monoclinic TiO, -3% biaxial strain in the (001) plane, other dimensions held / DFT-PBE / strain energy: 33.23 meV atom⁻¹ / average in-plane normal stress (+ tensile, − compressive): -17.53 GPa
In4Ga4SSe7 in P3m1, -1.5% biaxial strain in the (0001) plane / r2SCAN+D3(BJ) / strain energy: 4.185 meV atom⁻¹ / average in-plane normal stress (+ tensile, − compressive): -1.668 GPa
Nb2O5 in Cmmm, +1% uniaxial strain along [001] / PET-OMAD-S (machine-learned potential) / strain energy: 2.622 meV atom⁻¹ / axial stress under uniaxial loading (tensile positive): 6.031 GPa
SnGeSi4N8 in Pm, +2.4% biaxial strain in the (001) plane / DFT-PBE (remark: doubtful) / strain energy: 13.10 meV atom⁻¹
GaAlN2 in P4/mmm, -2% uniaxial strain along [001] / PET-OMAD-S (machine-learned potential) / strain energy: 3.165 meV atom⁻¹ / axial stress under uniaxial loading (tensile positive): -5.971 GPa
Y4Bi3Sb in Pm-3m, +4.5% shear strain between [110] and [001] / DFT (LDA) (remark: doubtful) / strain energy: 2.443 meV atom⁻¹
Al6N5P in Cm, -1% biaxial strain in the (001) plane / MACE-MPA-0 (machine-learned potential) / strain energy: 2.014 meV atom⁻¹ / average in-plane normal stress (+ tensile, − compressive): -2.725 GPa
Mg3ZnO4 in Pmmm, -2% uniaxial strain along [100] / PET-MAD-S 1.6 (machine-learned potential) / strain energy: 3.698 meV atom⁻¹ / axial stress under uniaxial loading (tensile positive): -6.404 GPa
Al3P2As in Imm2, +0.8% biaxial strain in the (001) plane / PET-MAD-S 1.6 (machine-learned potential) / strain energy: 0.976 meV atom⁻¹ / average in-plane normal stress (+ tensile, − compressive): 0.914 GPa
CaAgGaSb2 in P3m1, +0.5% biaxial strain in the (10-10) plane / SevenNet-0 (machine-learned potential) / strain energy: 0.163 meV atom⁻¹ / average in-plane normal stress (+ tensile, − compressive): 0.189 GPa
SiC in P63mc, -1% biaxial strain in the (0001) plane / DFT-PBEsol / strain energy: 3.992 meV atom⁻¹ / average in-plane normal stress (+ tensile, − compressive): -6.219 GPa
AlB3N2P2, two-dimensional crystal, +3% biaxial strain in its plane / DFT-PBEsol / strain energy: 23.18 meV atom⁻¹ / mean in-plane 2D stress (positive = tensile): 6.168 N/m
CoAu2Cu3 in P2/m, +1% biaxial strain in the (001) plane / PET-OMat-S (machine-learned potential) / strain energy: 1.954 meV atom⁻¹ / average in-plane normal stress (+ tensile, − compressive): 2.200 GPa
Ge3SiO8 in Cmmm, +1% biaxial strain in the (100) plane / rigid-ion Morse (force field) / strain energy: 3.374 meV atom⁻¹ / average in-plane normal stress (+ tensile, − compressive): 5.816 GPa
Al4TeSeS2 in P3m1, +1% biaxial strain in the (0001) plane / PBE+D3(BJ) / strain energy: 1.631 meV atom⁻¹ / average in-plane normal stress (+ tensile, − compressive): 1.098 GPa
MgZnO2 in R-3m, -1.5% biaxial strain in the (0001) plane / rigid-ion Morse (force field) / strain energy: 4.940 meV atom⁻¹ / average in-plane normal stress (+ tensile, − compressive): -5.872 GPa
TiO2 in P6222, -1.5% biaxial strain in the (11-20) plane / DFT-PBEsol / strain energy: 2.586 meV atom⁻¹ / average in-plane normal stress (+ tensile, − compressive): -1.270 GPa
chalcopyrite InGaP2 in I-42d, -3% biaxial strain in the (001) plane / PET-OMAD-S (machine-learned potential) / strain energy: 12.82 meV atom⁻¹ / average in-plane normal stress (+ tensile, − compressive): -3.179 GPa
body-centered tetragonal ZnO, +2% uniaxial strain along [001] / SevenNet-l3i5 (machine-learned potential) / strain energy: 1.761 meV atom⁻¹ / axial stress under uniaxial loading (tensile positive): 2.194 GPa
MgSiO3 in R32, -1.2% uniaxial strain along [1-100] / rigid-ion Morse (force field) / strain energy: 1.014 meV atom⁻¹ / axial stress under uniaxial loading (tensile positive): -3.002 GPa
BiTeCl in P63mc, +1% biaxial strain in the (0001) plane / DFT (LDA) / strain energy: 0.833 meV atom⁻¹ / average in-plane normal stress (+ tensile, − compressive): 0.511 GPa
LaYO3 in P-3m1, -3% biaxial strain in the (0001) plane / DFT-PBEsol / strain energy: 23.10 meV atom⁻¹ / average in-plane normal stress (+ tensile, − compressive): -8.632 GPa
MnP-type NiSi, -1% biaxial strain in the (001) plane / DFT-PBE (remark: doubtful) / strain energy: 2.345 meV atom⁻¹
HgZnS2 in P63mc, +2.25% uniaxial strain along [1-100], other dimensions held / Stillinger-Weber (force field) / strain energy: 4.530 meV atom⁻¹ / axial stress under uniaxial loading (tensile positive): 2.856 GPa
WGeSi in Cmcm, -0.8% uniaxial strain along [100] / PET-OMAD-S (machine-learned potential) / strain energy: 1.141 meV atom⁻¹ / axial stress under uniaxial loading (tensile positive): -3.254 GPa
W2S3Se, two-dimensional crystal, -0.5% uniaxial strain in its plane, at right angles to a shortest lattice vector / DFT-PBEsol / strain energy: 0.378 meV atom⁻¹ / 2D uniaxial stress σ (positive in tension): -0.717 N/m
GeSiO4 in Cmmm, +3% uniaxial strain along [100], other dimensions held / rigid-ion Morse (force field) / strain energy: 10.42 meV atom⁻¹ / axial stress under uniaxial loading (tensile positive): 11.90 GPa
In3GaSe4 in Cm, +1.2% uniaxial strain along [010] / r2SCAN+D3(BJ)-ATM / strain energy: 0.827 meV atom⁻¹ / axial stress under uniaxial loading (tensile positive): 0.764 GPa
HfZrTi2O8 in P-4m2, -0.8% biaxial strain in the (110) plane / DFT-PBEsol / strain energy: 1.098 meV atom⁻¹ / average in-plane normal stress (+ tensile, − compressive): -1.570 GPa
MgZn3S4 in Pm, +1.2% uniaxial strain along [010] / RPBE / strain energy: 0.645 meV atom⁻¹ / axial stress under uniaxial loading (tensile positive): 0.716 GPa
Mg2CdZnO4 in C2/m, +2% biaxial strain in the (100) plane, other dimensions held / DFT (r2SCAN) / strain energy: 9.750 meV atom⁻¹ / average in-plane normal stress (+ tensile, − compressive): 7.088 GPa
MgTlH3 in Pm-3m, +3% biaxial strain in the (110) plane / PET-OMAD-S (machine-learned potential) / strain energy: 5.182 meV atom⁻¹ / average in-plane normal stress (+ tensile, − compressive): 2.183 GPa